{"compound": "orthorhombic perovskite BiInO₃", "space_group": "Pna2₁", "system": "+1.6% axial strain in the [010] direction", "method": "DFT-r2SCAN", "average electron effective mass [m₀]": 0.93}